First-principles data

| Crystal | Space group | Case | Method | Remark | Result |
|---|---|---|---|---|---|
| Ir(111) with one fcc-bound O atom per four top-layer Ir atoms (2×2 periodicity) | - | O atom (bonded to C; one of 6 alike) of intact adsorbed dicobalt hexacarbonyl tert-butylacetylene, coverage 0.98 per nm² | PBEsol ΔSCF on r²SCAN+rVV10 geometries | not checked against measurements; at best metastable, as a reacted form is lower; a charge-transfer final state, so the main line may lie higher | core-level O 1s binding-energy shift (relative to O bonded to C in gaseous CCTBA, after adding the adsorbate-free surface's work function) -0.56 eV |
| gaseous Mo(NtBu)2(NMe2)2 | - | name: bis(tert-butylimido)bis(dimethylamido)molybdenum | B2GP-PLYP-D3(BJ)//ωB97X-D3(BJ) | not checked against measurements; spin-contaminated | vertical ionisation energy (VIE) 7.08 eV |
| bare (110) face of molybdenum | - | reaction AlEt3 → AlEt2* + Et* (AlEt3 = triethylaluminium) at a full inhibitor layer of aniline (bound by aniline → C6H6N* + ½ H2; 2.6 per nm²), less one molecule per cell,, 1.54 nm² cell | r²SCAN+rVV10 | not checked against measurements; an unconfirmed saddle | apparent barrier (transition state vs. separated reactants) -1.78 eV; transition-state energy relative to the adsorbed state 0.45 eV; inhibitor-induced shift in transition-state energy (inhibited minus uninhibited surface, each at its best site) 0.72 eV |
| SiO2 (amorphous, 4.1 surface OH per nm²) | - | C atom (in C5H13O2Si; bonded to 3 H and C) of the adsorbed product of the step O-H* + Si(nPr)(OMe)3 → O-Si(nPr)(OMe)2* + MeOH, coverage 0.69 per nm² | PBEsol ΔSCF on r²SCAN+rVV10 geometries | its lab check passed, but had no case like this; one small patch, and a learned potential made the glass; the surface is metastable, as it has a lower form; the product may have lower forms | C 1s core ionization energy (relative to the vacuum level of the surface with no adsorbate, calibrated using one experimental peak) 290.68 eV |
| a-In-Ga-O (cation ratio In:Ga = 1:1) | - | In atom (bonded to 6 O at 2.09 to 2.28 Å), defect-free, quenched sample 4 | LAK on r²SCAN geometries | such values missed their lab check, which had only other elements; a learned potential made the glass | C_Q(¹¹⁵In) 223 MHz |
| clean amorphous InGaZnO4 surface | - | C atom (bonded to 3 H and C; C-C 1.53 Å; 0.3 Å below the adsorbate-free surface's top heavy atom) of intact adsorbed GaEt3, coverage 0.86 per nm² | r²SCAN ΔSCF on r²SCAN+rVV10 geometries | its lab check passed, but had no case like this; one small patch, and a learned potential made the glass; partly dissociated, with a bond stretched by over 18%; at best metastable, as a reacted form is lower | C 1s core ionization energy (relative to the vacuum level of the surface with no adsorbate, calibrated using one experimental peak) 290.29 eV |
| free pair of neutral rubidium and molybdenum atoms | - | lowest electronic state found, spin-unrestricted | scalar-relativistic r²SCAN | - | spin-squared expectation value ⟨S²⟩ at 2.4 Å 8.91; spin-squared expectation value ⟨S²⟩ at 2.6 Å 8.95; spin-squared expectation value ⟨S²⟩ at 2.8 Å 8.98; spin-squared expectation value ⟨S²⟩ at 3 Å 9.01 |
| clean Si(001)-2×1 | - | reaction SiH4(g) → SiH3* + H* (dissociative adsorption; SiH3 goes to the Sn atom and H to the Si atom) at the two atoms of one dimer (bare Si and bare Sn), 2.36 nm² cell | RPBE//r²SCAN+rVV10 | not checked against measurements | adsorption energy before reaction (negative if bound) -0.02 eV; reaction energy ΔE, separated reactants → product -1.04 eV |
| PtClI(CO)2···AlClI2 product complex formed by gas-phase ligand exchange between PtCl2(CO)2 and AlI3 | - | singlet | ωB97M-V//ωB97X-D3(BJ) | not checked against measurements | enthalpy relative to the separated reactants at 298 K -149.1 kJ mol⁻¹ |
| monoclinic HfO2(001) hydroxylated to 7.6 bridged OH groups/nm² | - | surface Hf atom (bonded to 6 O, and to N of the adsorbate; 1.0 Å below the adsorbate-free surface's top heavy atom) beside reacted Hf(NMe2)4 (turned into C8H25HfN4 (with H from the slab, on Hf and O)), coverage 0.95 per nm² | r²SCAN ΔSCF on r²SCAN+rVV10 geometries | its lab check passed, but had no case like this; its calibration, in a metal, may not carry over; other products may be lower; less sure for a transition metal in a compound | Hf 4f7/2 core ionization energy (relative to the vacuum level of the surface with no adsorbate, calibrated using one experimental peak) 21.45 eV |
| non-polar Pbcn phase of HfO2 with 9.38% of the cations replaced by Ba and 4.69% of the O sites vacant for charge compensation | - | stress-free, one quasi-random Hf29Ba3O61 cell | DFT (r2SCAN) | not checked against measurements; a more distorted form of the stress-free polar phase is lower | ΔE relative to the polar Pca2_1 phase -20.5 meV per formula unit |
| Si dangling bond (backed by two O and one Ge) near the interface of SiO2 on Ge(001) | - | 1.1 Å into the amorphous SiO2 from interface 2, total charge 0, reaction: Si-H → bare Si + H in a nearby bond | HISS | one path at one site in one model; a route with other bond changes is lower; the same calculation in HSE06 missed its lab check | energy barrier from the initial state to the transition state 3.83 eV; back-reaction barrier, Eb,rev 1.07 eV |
| TS for the homogeneous vapor-phase exchange of ligands that converts SiCl4 and SiH(CH3)3 into SiHCl3 and SiCl(CH3)3 | - | singlet path | ωB97X-D3(BJ) | - | forming Si–Cl bond length 2.51 Å; forming-bond Si-Cl Mayer BO 0.47 |
| CHCHCHCH/θ-CuAl2(001) (Al-terminated) | - | - | optB88-vdW//rev-vdW-DF2 | the same calculation in rev-vdW-DF2 missed its lab check | reaction energy of formation from gaseous CH4 and gaseous H2 4.11 eV |
| the gas-phase dissociative electron attachment e⁻ + iPr → CMe2⁻ + H | - | parent molecule: isopropyl radical | CCSD(T)//ωB97X-D3(BJ) | not checked against measurements | thermochemical onset at 0 K 4.07 eV |
| gaseous W(CO)2 | - | name: dicarbonyltungsten | ωB97M-V//ωB97X-D3(BJ) | spin-contaminated | weight of W-centered 6s orbitals in the relaxed anion's excess-electron orbital 56 %; weight of W-centered 5d orbitals in the relaxed anion's excess-electron orbital 14 %; weight of C-centered 2s orbitals in the relaxed anion's excess-electron orbital 8 %; excess-electron MO fraction outside the free atoms' occupied AO shells (optimized anion) 22 %; root-mean-square radius of the excess electron's orbital at the optimized anion geometry 2.1 Å |
| bare (111) face of platinum | - | reaction AcOH → OAc* + H* (by O-H scission; AcOH = acetic acid), 1.07 nm² cell, gas at 10 Pa | transition-state theory on optB88-vdW//r²SCAN+rVV10 | r2SCAN+rVV10 missed its lab check on sticking probabilities; assumes that the H is carried off; its electronic state is in doubt | log10 of the site-normalized net reaction rate in s⁻¹ at 150 °C, with competing channels neglected 2.3; log10 of the site-normalized net reaction rate in s⁻¹ at 250 °C, with competing channels neglected 1.9; log10 of the site-normalized net reaction rate in s⁻¹ at 350 °C, with competing channels neglected 1.6; log10 of the site-normalized net reaction rate in s⁻¹ at 450 °C, with competing channels neglected 1.5 |
| [Y(H2O)8]³⁺(aq) + C2O4²⁻(aq) ⇌ [Y(C2O4)(H2O)7]⁺(aq) + H2O | - | ligand, in any protonation state: oxalate | r²SCAN-D4/SMD//B3LYP-D4 with 12 explicit outer waters | the same calculation in ωB97M-V/SMD missed its lab check; the method's mean absolute error on like measurements is 1.9 log units | base-10 logarithm of the binding constant K at 25 °C 8.3 |
| gas-phase proton-transfer reaction SiH2I2 + N2H4 → SiH2INHNH2 + HI | - | - | ωB97X-D3(BJ) | - | entropy change from separated reactants to the transition state on the singlet potential energy surface at 298 K and 1 bar -163.8 J/(mol K); zero-point energy correction to the activation enthalpy from separated reactants (singlet pathway) -0.3 kJ mol⁻¹ |
| N dangling bond bonded to three Ga, close to the interface of SiO2 on polar GaN faces | - | 0.8 Å into the GaN from interface 2, the N face, (000-1), of GaN against SiO2, total charge 0, reaction: N-H → bare N + H on a nearby anion | RPBE | one path at one site in one model; not checked against measurements | energy barrier from the initial state to the transition state 1.25 eV; back-reaction barrier, Eb,rev 0.16 eV; reaction energy, ΔE 1.09 eV |
| SiGe (F-43m) with N on 1.56% of the Ge sites (3.7×10²⁰ cm⁻³) | - | ordered alloy, periodic array of neutral dopants, at the undoped r2SCAN lattice, site symmetry 3m, no spin-orbit coupling | LAK on r²SCAN geometries | not checked against measurements | calculated average energy above Ev of the dopant-induced gap band in the minority-spin channel 1.00 eV; calculated lowest energy of the in-gap impurity band in the minority-spin channel with respect to the valence band edge 0.63 eV; calculated energy from the top of the valence band to the top of the minority-spin impurity band within the bandgap 1.12 eV; percentage occupancy of the spin-down (minority) impurity band in the gap 0.0 %; percentage nitrogen character of the dopant-induced in-gap band in the minority spin channel 10 %; contribution of the atoms neighboring N to the minority-spin in-gap impurity band 28 % |
| the aqueous reaction CH3C(O)OOH + GeH(SiH3)3 → CH3COOH + Ge(OH)(SiH3)3 | - | undissociated molecules at 1 mol/L in pure water, no explicit solvent | DLPNO-CCSD(T)/CBS//B3LYP-D4 plus ωB97M-V/SMD solvation | checked against only a few measurements | change in Gibbs energy on reaction at 25 °C -349.4 kJ mol⁻¹ |
| TiN(111) bearing a full monolayer of O on the next N sites, one third of them capped with H, vs. amorphous SiO2 at 4.1 OH/nm² | - | initial uptake of dicarbonyl(methylcyclopentadienyl)(nitrosyl)molybdenum with no inhibitor, precursor at 10 Pa | transition-state theory on optB88-vdW//r²SCAN+rVV10 (no better than guessing on published processes) | r2SCAN+rVV10 missed its lab check on sticking probabilities; first steps on ideal surfaces, not a film's selectivity; one patch of a glass that a learned potential made; the limits are for a further step that takes 1 s or no time; the slab has a lower form; this approach missed its lab check on selectivity; uptake on oxidised TiN may be too low | lower-bound log₁₀ uptake-rate ratio, oxidised TiN/SiO2, at 150 °C -10.8; upper limit of log10 of the uptake rate on oxidised TiN over that on SiO2 at 150 °C 0.3 |
| rutile SnO2 | P42/mnm | defect pair of the Sn vacancy and a H interstitial, charge -2, spin 1/2, about C1 symmetry, nucleus: Sn with 6 O at 2.02 to 2.07 Å, 2.07 Å from the atom with the most spin | PBEsol on HSE06 geometries | the isotropic part lacks core polarization | Fermi contact term of the ¹¹⁹Sn hyperfine interaction 241 MHz; anisotropic ¹¹⁹Sn hyperfine coupling constant b (A∥ = a + 2b) 4.24 MHz |